Simulation summary

1. Nb4Ru in I4/m: r2SCAN meta-GGA cell volume per atom 17.0 A^3/atom
2. CsRbNaAlH6 in F-43m, -1% biaxial strain in the (001) plane: SCAN cell volume per atom 14.7 A^3/atom